Ru<sub>2</sub>AgP<sub>3</sub> (Pm); r²SCAN+rVV10; mass density 7.57 g cm⁻³; formation energy with respect to competing phases 71 meV atom⁻¹; E<sub>coh</sub> 5.03 eV atom⁻¹; N(E<sub>F</sub>) 0.18 per eV per atom
NiPd<sub>2</sub>Cu (P4/mmm), (100) face; GGA-PBEsol; specific surface energy 2.0 J m⁻²
ZrNbMn<sub>3</sub>Al (P-3m1); r²SCAN; mass density 6.58 g cm⁻³; formation energy with respect to competing phases 21 meV atom⁻¹; E<sub>coh</sub> 4.46 eV atom⁻¹; N(E<sub>F</sub>) 0.72 per eV per atom
rubidium potassium niobium selenide (RbK2NbSe4) (#121); HSEsol; calculated band-gap energy 2.5 eV
orthorhombic perovskite bismuth indate (Pna2<sub>1</sub>); r²SCANh; calculated direct band gap 4.33 eV; mass density 8.79 g cm⁻³
BaYO(BO3) (Amm2); r²SCAN; formation energy per atom -3.3 eV atom⁻¹
Fe<sub>6</sub>Pd<sub>2</sub>N (Fm-3m); r²SCAN; net magnetization 2.0 μB/atom
YGe<sub>3</sub>N<sub>5</sub> (P2<sub>1</sub>2<sub>1</sub>2<sub>1</sub>); r²SCAN; mass density 5.38 g cm⁻³; E<sub>coh</sub> 4.94 eV atom⁻¹